| Crystal | Symmetry | System | Method | Remark | Result |
|---|---|---|---|---|---|
| PtBaO3 | Cmcm, orthorhombic | - | SevenNet-l3i5 (machine-learned potential) | - | highest Γ-point phonon frequency of the simulation cell 530.1 1/cm |
| GaSrPO | P3m1, trigonal | on the lattice of BaGaPO | hybrid DFT (HSE06) | - | theoretical minimum vertical band gap 2.289 eV |
| TlVBr6 | C2/m | - | DFT (r2SCAN) | - | theoretical electronic band gap 0.53 eV |
| ZnK4Sb2 | R-3m, rhombohedral | +2% biaxial strain in the (10-10) plane | DFT (PBEsol) | without LO-TO splitting | highest phonon wavenumber at q = 0 (without LO–TO splitting) 274 1/cm |
| Pt3Ru2 | R-3m, rhombohedral | +2.4% biaxial strain in the (0001) plane | hybrid DFT (HSE06) | - | theoretical electronic band gap 0.00 eV |
| ordered ZrW0.5Mo0.5 | P4mm, tetragonal | - | DFT (PBEsol) | - | lowest zone-center optical phonon frequency (negative if imaginary) 108.5 1/cm; phonon contribution to the basal-plane electrical resistivity at 300 K 18.30 μΩ-cm; phonon contribution to the c-axis resistivity at 300 K 28.44 μΩ-cm; electron-phonon interaction constant lambda 0.560; electronic mean free path at T = 300 K 4.733 nm |
| AuNi | P4/nmm, tetragonal | at 4 GPa | DFT (r2SCAN) | - | magnetic moment per atom 0.31 μ_B/atom |
| cubic AlN | F-43m, cubic | +1.2% shear strain between [001] and [110] | hybrid DFT (HSE06) | - | mean distance to the closest neighbouring atom 1.885 Å; distance from nitrogen to the closest atom in its first coordination shell 1.885 Å; maximum first-shell bond length around nitrogen 1.895 Å |
| AlZn2NO2 | Cmc21, orthorhombic | - | PET-OMat-S (machine-learned potential) | without LO-TO splitting | highest phonon wavenumber at q = 0 (without LO–TO splitting) 756 1/cm |
| AlAg2Pd2 | I4/mmm, tetragonal | - | MS-PBEl | - | enthalpy of formation -0.52 eV per atom |
| Al5P4Sb | R3m | - | mBEEF | doubtful: it includes the strain energy of another functional's geometry | enthalpy of formation -0.62 eV per atom |
| HfCo2Si2 | I4/mmm, tetragonal | -2% biaxial strain in the (110) plane | PET-OMat-S (machine-learned potential) | without LO-TO splitting | highest phonon wavenumber at q = 0 (without LO–TO splitting) 545 1/cm |
| LiLaPbSeTe2 | Cmcm, orthorhombic | - | DFT (r2SCAN) | - | lowest zone-center optical phonon frequency (negative if imaginary) -34.07 1/cm; average ε_∞ 9.693; directionally averaged long-wavelength refractive index 3.113 |
| stannite-type SnCu2MgS4 | - | - | hybrid DFT (HSE06) | - | enthalpy of formation -0.74 eV per atom |
| CaSWO6 | P3, trigonal | - | optB88-vdW | - | volume 13.4 Å³ per atom |
| Bi2SrBa2 | P-3m1, trigonal | - | vdW-DF2 | - | lowest zone-center optical phonon frequency (negative if imaginary) 45.75 1/cm |
| ZnCd4SeTe4 | I-4m2, tetragonal | -2.25% biaxial strain in the (001) plane, other dimensions held | DFT (LDA) | - | strain energy per atom 10.92 meV per atom; mean in-plane stress (negative in compression) -2.638 GPa |
| MoHfB4 | Immm, orthorhombic | - | MACE-MPA-0 (machine-learned potential) | - | bulk elastic modulus 266 GPa |
| CuNiAs | F-43m, cubic | - | DFT (r2SCAN) | - | density of states N(E) averaged over approximately E_F ± 0.2 eV 0.539 states/eV per atom; average v_F 6.935 10⁵ m/s; unscreened plasma energy averaged over polarisation directions 7.052 eV; (ρλ)_avg over directions 6.995 10⁻¹⁶ Ω m² |
| Ga2CrSe4 | P-3m1, trigonal | - | rVV10 | - | bulk elastic modulus 38 GPa |
| AgTiMg4 | P4/mmm, tetragonal | on the lattice of Mg4ScAg | PBEsol+DMFT | - | maximum dynamically screened moment of a d shell in the paramagnetic state 1.012 μB; largest instantaneous d-electron local moment 2.038 μB; m*/m_band 1.754 |
| In2Zn2CdO6 | R3m, rhombohedral | - | Hartree-Fock | without LO-TO splitting | highest phonon wavenumber at q = 0 (without LO–TO splitting) 695 1/cm |
| ordered YTe0.5S0.5 | R3m, rhombohedral | - | PET-MAD-S 1.6 (machine-learned potential) | - | elastic modulus C44 58.18 GPa; Poisson's ratio (Voigt–Reuss–Hill average) 0.246; polycrystalline longitudinal elastic wave velocity v_l 4.859 km/s; speed of sound (shear waves, polycrystal) 2.821 km/s; Debye temperature from elastic constants 318.4 K |
| Al6InN7 | R3m, rhombohedral | - | hybrid DFT (HSE06) | - | theoretical electronic band gap 2.53 eV |